Simulation summary

the reaction C2* → 2 C* on Al-terminated Al3Ta(110) / rev-vdW-DF2 (remark: not checked against measurements) / reaction energy (each species adsorbed separately): 1.18 eV
gaseous RhCl(NH2), name: amidochlororhodium / ωB97M-V//ωB97X-D3(BJ) (remark: a ground state's spin is unsure) / Rh 4d share of the orbital emptied by vertical ionization: 74 % / Cl 3p share of the orbital emptied by vertical ionization: 25 % / root-mean-square radius of the orbital emptied by vertical ionization: 1.4 Å
a-InGaZnO$_4$, In atom (neighbours O at 2.03, 2.10, 2.15, 2.40 and 2.53 Å; H at 1.92 Å; nearest metal Zn at 3.00 Å; 1.92 Å from the defect) at interstitial H (charge -1; as H on metal; nearest metals In at 1.9 Å, In at 2.0 Å, Zn at 3.3 Å, Zn at 3.3 Å and Ga at 3.3 Å) / LAK on r2SCAN geometries (remark: such values missed their lab check, which had only other elements; a learned potential made the glass; usually not the lowest form at this charge) / quadrupole coupling C_Q of ¹¹⁵In: -260 MHz / field-gradient asymmetry η: 0.36
a-SiCN:H (39 at.% H, Si$_{36}$N$_{22}$C$_{28}$H$_{54}$), reaction Si-H + HCl → Si-Cl + H2 of one molecule with one Si-H bond, at one 1.49 Å bond picked as typical, with the attacked Si bonded to 2 H and 2 C, and the leaving H to 1 Si / PBE0-D3(BJ) on r2SCAN+rVV10 geometries (remark: the same calculation in r2SCAN+rVV10 missed its lab check on reaction energies; the glass is a bond-switching model) / reaction energy (from the free gas and the empty glass, with the by-product removed to the gas, negative if favourable): -0.92 eV
amorphous Al2O3 with 7.2 OH per nm², reaction [C8H17S]* + MoCl5 → Cl* + [C8H17S]MoCl4 at a full inhibitor layer of 1-octanethiol (bound by OctSH + OH* → C8H17S* + H2O; 4.5 per nm²), 1.11 nm² cell, gas at 10 Pa / transition-state theory on rev-vdW-DF2//r2SCAN+rVV10 (remark: not checked against measurements; from a constrained structure, not a true saddle; one patch of a glass that a learned potential made; the separated products may be too high; the slab has a lower form; the top may be a constrained point on the way into the layer; with estimated vibrations) / log10 of the net rate per site in s⁻¹, ignoring competing reactions (250 °C): -5.3 / log10 of the net rate per site in s⁻¹, ignoring competing reactions (400 °C): -4.2 / log10 of the net rate per site in s⁻¹, ignoring competing reactions (550 °C): -3.5
tantalum [No. 229], interstitial Cl atom (Cl$_{\mathrm{i}}$) / PBEsol + defect scattering theory / residual resistivity in the dilute limit: 6.98 μΩ cm per at.%
regular Hf–O bond near the interface between amorphous SiO$_2$ and amorphous HfO$_2$ on top of it, 2.1 Å into the amorphous HfO2 from interface 1, total charge 0, reaction: among the atoms of Hf-O + H2O, a step that breaks Hf-O, Hf-O, Hf-O and O-H and forms Hf-O, Hf-O, Hf-O, Hf-O, Hf-O and O-H / r2SCAN + harmonic transition-state theory (remark: one path at one site in one model; a more direct path may be much lower; only H's modes are counted; no tunnelling; not checked against measurements) / kinetic isotope effect on the forward rate, hydrogen over deuterium (at 125 °C): 3.9 / kinetic isotope effect on the forward rate, hydrogen over deuterium (at 400 °C): 2.4 / kinetic isotope effect on the reverse rate, hydrogen over deuterium (at 125 °C): 3.8 / kinetic isotope effect on the reverse rate, hydrogen over deuterium (at 400 °C): 2.4
wurtzite-phase ZnO in which selenium occupies 8.33% of the anion positions, stress-free, Zn48O44Se4 cell / r2SCAN+rVV10 / mean Born effective charge of Zn (perpendicular to c): 2.10 e / mean Born effective charge of Zn (along c): 2.20 e / mean Born effective charge of O (perpendicular to c): -2.17 e / mean Born effective charge of O (along c): -2.23 e / mean Born effective charge of Se (perpendicular to c): -1.34 e / mean Born effective charge of Se (along c): -1.87 e
the reaction SiF4* → SiF3* + F* on Ni/Si-terminated NiSi(111) / optB88-vdW//rev-vdW-DF2 (remark: the same calculation in rev-vdW-DF2 missed its lab check) / activation barrier from the adsorbed reactant: 0.71 eV / energy of the transition state relative to the gas-phase reactant: 0.41 eV
methylated amorphous SiO2 (a model of SiOCH), with 2.8 Si-CH3 and 1.4 OH per nm², MoO2Cl2 adsorbed on a full inhibitor layer of acetylacetone (enol) (bound by Hacac + OH* → C5H7O2* + H2O; 0.7 per nm²), 1.45 nm² cell, gas at 10 Pa / transition-state theory on HSE06-D3(BJ)//r2SCAN+rVV10 (remark: not checked against measurements; one patch of a glass that a learned potential made; the slab may have a lower form; with estimated vibrations) / log10 of the equilibrium fractional coverage by the intact molecule, ignoring reactions (400 °C): -8.4
diamond cubic silicon [No. 227], O–Li defect pair (O$_{\mathrm{i}}$–Li$_{\mathrm{i}}$), charge +1, Cs symmetry, local vibrational mode: the 3rd highest of 4, mainly a stretch of O-Li / r²SCAN / share of the mode's kinetic energy (on the defect's Li): 0.61 / share of the mode's kinetic energy (on the defect's O): 0.22 / share of the mode's kinetic energy (on a Si 2.49 Å from the defect's Li): 0.03 / share of the mode's kinetic energy (on a Si 2.50 Å from the defect's Li): 0.03 / share of the mode's kinetic energy (on a Si 1.65 Å from the defect's O, the higher in share of 2 such): 0.03 / share of the mode's kinetic energy (on a Si 1.65 Å from the defect's O, the lower in share of 2 such): 0.02
a free-standing (010) film of 6 cation layers cut from monoclinic (P21/c) HfO2, with 2 × (O replaced by NH) on each face per 26 Å² cell / r2SCAN on r2SCAN+rVV10 geometries (remark: not checked against measurements) / surface energy (mean of both faces, relative to the crystal and free NH3 and H2O at 0 K): 2.88 J/m² / energy relative to the bulk monoclinic (P21/c) phase and free NH3 and H2O at 0 K: 788.7 meV per cation / energy change from the bare film (per O replaced by NH, taking up NH3 and giving off H2O, negative if favorable): 1.080 eV
24-formula-unit anatase TiO$_2$ cell containing 2 Al_Ti and 1 oxygen vacancy (V_O), lowest arrangement found, stress-free, space group P2/m, the ideal anatase cell's axes a ≤ b / PBEsol on r2SCAN+rVV10 geometries (remark: this method missed its lab check) / optical permittivity along a: 6.38 / optical permittivity along b: 6.20 / optical permittivity along c: 5.88
gaseous NI2, name: nitrogen diiodide / ωB97M-V//ωB97X-D3(BJ) (remark: not checked against measurements; spin-contaminated) / vertical ionization energy: 9.00 eV
an interstitial O2 molecule in amorphous In-Ga-Zn oxide (In:Ga:Zn = 1:3:2), charge -1, as a superoxide ion, with O bonded to no metal, and O bonded to Ga at 2.05 Å, Zn at 2.13 Å / r²SCAN (remark: a learned potential made the glass) / O-O bond length: 1.331 Å / highest harmonic wavenumber of the defect's atoms, with the host held: 1153 cm-1 / mean Bader charge of that O: -0.41 e
bare Cu(111), reaction C6H9* + H2O → hexyne + OH* at a full inhibitor layer of 3-hexyne (bound by hexyne → C6H9* + ½ H2; 2.7 per nm²), 1.48 nm² cell, gas at 10 Pa / transition-state theory on rev-vdW-DF2//r2SCAN+rVV10 (remark: r2SCAN+rVV10 missed its lab check on layers' densities and losses; a higher saddle may lie on the way; the loss may only thin the layer) / log10 of the net rate per site in s⁻¹, ignoring competing reactions (150 °C): -2.7 / log10 of the net rate per site in s⁻¹, ignoring competing reactions (250 °C): -2.1 / log10 of the net rate per site in s⁻¹, ignoring competing reactions (350 °C): -1.7 / log10 of the net rate per site in s⁻¹, ignoring competing reactions (450 °C): -1.3
amorphous Ta$_2$O$_5$ surface bearing 4.7 OH groups per nm², tetrakis(dimethylamido)hafnium adsorbed on a full inhibitor layer of acetylacetone (enol) (bound by Hacac + OH* → C5H7O2* + H2O; 3.1 per nm²), less one molecule per cell,, 1.27 nm² cell / ωB97M-V//r2SCAN+rVV10 (remark: not checked against measurements; one patch of a glass that a learned potential made; the slab has a lower form) / molecular adsorption energy (negative if bound): -0.91 eV
bare Mo(110), surface Mo atom (bonded to H and 10 Mo, and to C of the adsorbate; level with the adsorbate-free surface's top heavy atom) beside reacted thiophene (rearranged), coverage 0.89 per nm² / r2SCAN ΔSCF on r2SCAN+rVV10 geometries (remark: its lab check passed, but had no case like this; other products may be lower) / core-level Mo 3d5/2 binding energy (from the Fermi level, calibrated to one measured line): 227.86 eV / core-level Mo 3d5/2 binding-energy shift (relative to the substrate's own line): -0.04 eV / initial-state part of the Mo 3d5/2 shift (relative to the substrate's own line): 0.05 eV / final-state (screening) part of the Mo 3d5/2 shift (relative to the substrate's own line): -0.09 eV
Ru monomer on Au(100) / r2SCAN+rVV10 (remark: the adatom is metastable, as it's lower once it enters or rearranges the surface) / energy change on exchange with a surface atom: -0.462 eV
an isolated pair of neutral Nb and Pd atoms, lowest electronic state found, classical scattering by the repulsive part of the potential, by centre-of-mass energy / scalar-relativistic CCSD(T) (remark: not checked against measurements; less sure, as one determinant describes the pair poorly) / momentum-transfer cross section (at 100 eV): 4.57 Å² / momentum-transfer cross section (at 300 eV): 3.04 Å² / momentum-transfer cross section (at 1000 eV): 1.78 Å² / momentum-transfer cross section (at 3000 eV): 0.957 Å²
gaseous TiCl(NH3)⁺, triplet, cation of: amminechlorotitanium / ωB97X-D3(BJ) / Ti-Cl distance: 2.188 Å / Ti-N distance: 2.199 Å / Cl-Ti-N angle: 107 degrees
gaseous CuH, name: copper monohydride / binary-encounter-Bethe (BEB) theory on Hartree-Fock orbitals with an ωB97M-V threshold (remark: not checked against measurements; Hartree-Fock's electronic state may differ from DFT's) / total electron-impact ionization cross section at 10 eV: 0.0752 Å² / total electron-impact ionization cross section at 12 eV: 0.333 Å² / total electron-impact ionization cross section at 15 eV: 0.773 Å² / total electron-impact ionization cross section at 20 eV: 1.55 Å² / total electron-impact ionization cross section at 30 eV: 2.56 Å² / total electron-impact ionization cross section at 50 eV: 3.44 Å²
bond-breaking step that turns adsorbed CH$_3$CH$_2$CH$_2$ into adsorbed CH$_3$CHCH$_2$ plus hydrogen adatom on N/Ti-terminated TiN(100) / harmonic transition-state theory on optB88-vdW//rev-vdW-DF2 (remark: the same calculation in rev-vdW-DF2 missed its lab check on barriers) / log10 of the forward rate constant in s⁻¹ (200 °C): 2.9 / log10 of the forward rate constant in s⁻¹ (300 °C): 4.7 / log10 of the forward rate constant in s⁻¹ (400 °C): 6.0 / log10 of the backward rate constant in s⁻¹ (300 °C, per site at unit coverages): 9.0
isolated neutral F–Br diatomic system, lowest electronic state found, spin-unrestricted / scalar-relativistic r2SCAN / net number of unpaired spins (0.5 Å apart): 2 / net number of unpaired spins (0.6 Å apart): 0.00 / net number of unpaired spins (0.7 Å apart): 0.00 / net number of unpaired spins (0.8 Å apart): 0.00 / net number of unpaired spins (0.9 Å apart): 0.00 / net number of unpaired spins (1 Å apart): 0.00
amorphous In-Ga-Zn oxide (In:Ga:Zn = 1:3:6), O atom (bonded to 1 In and 3 Zn; 3.27 Å from the defect) at an O vacancy (charge +2; the missing O was bonded to 1 Ga and 3 Zn; nearest metals Ga at 2.1 Å, Zn at 2.4 Å, Zn at 2.4 Å, Zn at 2.6 Å and Zn at 2.9 Å) / r²SCAN (remark: not checked against measurements; a learned potential made the glass; includes a lasting rearrangement of the glass; without the cell's charged background, about 0.2 eV higher per unit of positive charge; with the core hole its sign may differ) / initial-state O 1s binding-energy shift (relative to its element's mean in the defect-free film): 0.21 eV / initial-state O 1s binding-energy shift (relative to the same atom without the defect): 0.02 eV
W_6/ML-MoS$_2$ (ML = monolayer), lowest heaped or upright form / r2SCAN+rVV10 / shortest W-W distance within the cluster: 2.42 Å / shortest distance to a surface S atom: 2.31 Å / net Bader charge on the cluster: 1.89 e / net Hirshfeld spin moment on the cluster: 1.2 μB / adhesion energy against the free cluster frozen in this shape (positive if bound): 6.94 eV
atomic H overlayer on Si-terminated PtSi(011), with axes b < a < c, 1.58 nm² cell / r2SCAN+rVV10//rev-vdW-DF2 (remark: not checked against measurements) / mean formation energy per adsorbate (0.6 per nm², against H2(g)): -0.82 eV / mean formation energy per adsorbate (2.5 per nm², against H2(g)): -0.83 eV / mean formation energy per adsorbate (5.1 per nm², against H2(g)): -0.81 eV / mean formation energy per adsorbate (7.6 per nm², against H2(g)): -0.54 eV / mean formation energy per adsorbate (10.1 per nm², against H2(g)): -0.41 eV / mean formation energy per adsorbate (12.7 per nm², against H2(g)): -0.26 eV
monoclinic gallium oxide, vacancy–Ge defect pair (V$_{\mathrm{Ga}}$–Ge$_{\mathrm{Ga}}$), charge -1, spin 1/2, on the Ga site with 4 O at a mean 1.84 Å and the Ga site with 4 O at a mean 1.84 Å, about Cs symmetry, nucleus: Ga with 4 O at 1.84 Å, 4.23 Å from the atom with the most spin / PBEsol on HSE06 geometries (remark: this charge is never the stable one; the isotropic part lacks core polarization) / isotropic ⁶⁹Ga hyperfine coupling a: -9.90 MHz / axial ⁶⁹Ga hyperfine coupling b (A∥ = a + 2b): 3.41 MHz
gas-phase abstraction Ti(N(CH3)2)3Cp + H → Ti(CH3NCH2)(N(CH3)2)2Cp + H2 / ωB97M-V//ωB97X-D3(BJ) (remark: this method missed its lab check on transition metals' reaction enthalpies) / reaction enthalpy at 298 K: -112.3 kJ/mol / Gibbs energy of reaction at 100 °C and 1 bar: -120.8 kJ/mol / Gibbs energy of reaction at 200 °C and 1 bar: -123.0 kJ/mol / Gibbs energy of reaction at 300 °C and 1 bar: -125.2 kJ/mol / Gibbs energy of reaction at 400 °C and 1 bar: -127.4 kJ/mol
c-Ge (Fd-3m) at a substitutional As doping level of 3.4×10²⁰ cm⁻³ (atomic fraction 0.781%), periodic array of neutral dopants, at the undoped r2SCAN lattice, no spin-orbit coupling, conduction band edge taken at L / HSE06 on r2SCAN geometries (remark: not checked against measurements; the band edge that is followed isn't the host's outermost in this method) / theoretical band gap of the undoped host: 0.736 eV
Al2 Ca3 Si2 [No. 71], r2SCAN structure, axes a < b < c / LAK + Boltzmann transport with a constant relaxation time (remark: the same calculation in r2SCAN missed its lab check on Hall coefficients for a constant mean free path; a component's sign depends on the scattering that is assumed; so anisotropic that a polycrystal's value can lie far from the mean) / ordinary weak-field Hall coefficient at 295 K (negative if electron-like) (field along a): 3.84 ×10⁻¹⁰ m³/C / ordinary weak-field Hall coefficient at 295 K (negative if electron-like) (field along b): -0.329 ×10⁻¹⁰ m³/C / ordinary weak-field Hall coefficient at 295 K (negative if electron-like) (field along c): 4.49 ×10⁻¹⁰ m³/C / ordinary weak-field Hall coefficient at 295 K (negative if electron-like) (averaged over directions): 2.67 ×10⁻¹⁰ m³/C
complex of added H and an N dangling bond (two Si nearest neighbors) in the vicinity of the Si$_2$N$_2$O/Si(001) interface, 0.4 Å into the amorphous Si2N2O from interface 1 / HSE06 (remark: one site in one model; a lower structure may be missing; not checked against measurements) / passivation reaction energy (negative if exothermic) exchanging atoms with H2 molecules (Fermi level at mid-gap of Si): -0.74 eV